DFT results

monoclinic GaCs3Se3 (space group P21/c, No. 14); r2SCAN meta-GGA; volume: 39 Å³/atom
gittinsite (ZrCaSi2O7); r2SCAN+rVV10; electron effective mass: 3.21 m_e